amorphous In-Ga-Zn-O (In:Ga:Zn = 5:1:3), Zn atom (neighbours O at 1.90, 2.00 and 2.05 Å; H at 1.62 Å; nearest metal In at 2.75 Å; 1.62 Å from the defect) at an O vacancy holding one H (charge -1; as H on metal; the missing O was bonded to 3 In and 1 Zn; nearest metals In at 2.0 Å, In at 2.0 Å, Zn at 2.3 Å, In at 2.5 Å and In at 3.7 Å) by LAK ΔSCF on r²SCAN geometries (remark: not checked against measurements; a learned potential made the glass; it may ionize in a larger cell; metals trap two of the electrons, and in HSE06 such forms are almost never as stable as charge +1; without the cell's charged background, about 0.2 eV higher per unit of positive charge) → Zn 2p BE shift vs. mean Zn BE of the defect-free film -0.56 eV
SiHF3 + HOCl → HCl + SiF3(OH) (in water), purely implicit solvation in pure water, undissociated molecules at 1 M by ωB97M-V/C-PCM//B3LYP-D4 (remark: checked against only a few measurements) → reaction Gibbs energy Δ_rG at 25 °C -358.4 kJ mol⁻¹
Sb substituting for Si at the coincidence interface of tetragonal MoSi2(110) with Ta-terminated WC-type TaN(0001), substituting for Si 1.0 Å from the interface plane, one solute atom per 0.71 nm², matched at 4:9 surface cells, rotated by 0.1°, TaN strained by 2.8% and 2.5% by r²SCAN (remark: not checked against measurements; an idealized interface, with no sites tried inside the TaN) → segregation energy from substitutional solution in the MoSi2 bulk (negative when the solute is bound) -0.25 eV
TiN (space group Fm-3m), randomly placed Ru atoms on Ti sites, 2.9 per 100 lattice sites, or 6% of the Ti sites by LDA on PBEsol geometries → DOS at E_F 0.42 states/(eV atom)
(2×2)-O_hcp/Ru(0001) at θ_O = 0.25, C atom (bonded to O and Cr; one of 3 alike) of intact adsorbed Cr(CO)6, coverage 0.99 × 10¹⁴ cm⁻² by r²SCAN ΔSCF on r²SCAN+rVV10 geometries (remark: its lab check passed, but had no case like this; at best metastable, as a reacted form is lower) → E_B(C 1s) (E_F = 0, calibrated to one experimental line) 286.24 eV
O-vacancy defect near the SiO2/Si0.25Ge0.75(001) interface, Si0.25Ge0.75 strain-free, d = 3.1 Å from interface 1 into a-SiO2, local coordination 2 × Si by HSE06 (remark: one site in one model; one charge is only metastable; not converged with the cell's size; this method missed its lab check; includes rebonding) → 1D configuration coordinate offset ΔQ, charge states +2/0 13.4 amu^½ Å
ZB gallium(III) arsenide, Pt in an interstitial position (Pt_i), charge +1, spin 1/2, about C1 symmetry, nucleus: As with 4 Ga at 2.41 to 2.47 Å, 3.93 Å from the atom with the most spin by DD-PBE0 on HSE06 geometries → C_Q(⁷⁵As) 26.6 MHz, site spin magnetisation (Voronoi-cell integration) 0.029 electrons
SrTiO3 in the cubic Pm-3m structure with 12.5% of the Ti atoms replaced by Sn (2.1×10²¹ cm⁻³), periodically repeated neutral dopants, lattice constants fixed at the undoped r2SCAN values, no SOC by r²SCAN (remark: not checked against measurements; forms that distort the whole host were lower) → calculated gap between occupied and unoccupied bands of the doped supercell at the sampled k-points 2.395 eV
hexagonal La2O3(0001) surface, bare, etch step *OH + *OH → *O + H2O(g) (H2O forming from OH and a neighbouring OH; once the site has reacted with 2 HF), computational cell spanning 1.20 nm² in the surface plane by r²SCAN+rVV10 (remark: other bonds change too; the saddle covers only a later part of the step) → O-H distance at the transition state (a bond that the reaction forms) 1.30 Å, oxygen–hydrogen separation in the transition state for the bond that breaks 1.14 angstrom, O-La distance at the transition state (a bond that the reaction breaks, shortest of 3) 2.42 Å, O-La distance at the transition state (a bond that the reaction breaks, longest of 3) 5.14 Å, lower bound on the wavenumber of the unstable (imaginary) mode at the TS 327 1/cm
aqueous oxidation of the Si-Si bond of SiH2(NH2)-SiH3 (a cluster model of silicon-rich nitride) by H2O2, stepwise oxidative pathway, 1 M etchant, 3 added explicit waters by DLPNO-CCSD(T)/CBS//B3LYP-D4 plus ωB97M-V/SMD solvation (remark: this method missed its lab check; probably overstates the barrier, as another protonated group would leave first) → Δ‡G at 25 °C (greatest increase from the reactants or any preceding local minimum) 69.7 kJ mol⁻¹, log10(k_Eyring/s⁻¹) per bond at 25 °C with 1 mol/L etchant 0.6
indium aluminum arsenide (In3AlAs4) (space group P-43m), Nb substituting for In (Nb_In), ordered alloy, chemical potentials referenced to the elemental phases by HSE06 (remark: a hybrid suits this metal reservoir poorly; not checked against measurements) → defect formation energy with E_F halfway between the VBM and CBM 1.28 eV, lowest-formation-energy charge state at midgap 1 e, formation energy at the VBM for charge state +2 0.73 eV, formation energy at the VBM for charge state +1 0.76 eV, formation energy at the VBM for charge state 0 1.29 eV
diffusion of the interstitial F in bulk CsCl-type NiAl by r²SCAN (remark: not checked against measurements) → E_m 0.34 eV
CuCl bulk phase (space group F-43m), etch reaction CuCl(s) + TMEDA(g) → CuCl(TMEDA)(g) (TMEDA = tetramethylethylenediamine) by HSE06-D3(BJ)//r²SCAN+rVV10 (remark: only r2SCAN+rVV10 has a lab check's verdict) → overall reaction energy per removed atom 0.51 eV
reaction of BCl3 with CH3C(O)OH to form BCl2OC(CH3)(O) and HCl in the gas phase by CCSD(T)//ωB97X-D3(BJ) → H(products) − H(reactants) at 298 K -20.4 kJ mol⁻¹
the reaction chd* → cyclo[CH2CHCHCHCHCH]* + H* on Ir(111) precovered with 1.9 (MeCp) per nm², 1.61 nm² cell, chd: 1,3-cyclohexadiene by harmonic transition-state theory on RPBE//rev-vdW-DF2 (remark: may be too fast, as any rise to the separated fragments isn't counted) → log10 of the forward rate coefficient in s⁻¹ at 200 °C 5.5, log10 of the forward rate coefficient in s⁻¹ at 300 °C 6.8, log10 of the forward rate coefficient in s⁻¹ at 400 °C 7.8
zircon-type ZrSiO4, Cr substituting for Zr (Cr_Zr) by HSE06 (remark: less sure for a partly filled d or f shell; the host's gap may be too narrow; this method missed its lab check) → transition level ε(1+/0) measured from the VBM 0.58 eV, transition level ε(1+/0) measured down from the CBM 5.87 eV, transition level ε(0/1−) measured from the VBM 1.30 eV, transition level ε(0/1−) measured down from the CBM 5.16 eV, transition level ε(1−/2−) measured from the VBM 4.37 eV, transition level ε(1−/2−) measured down from the CBM 2.09 eV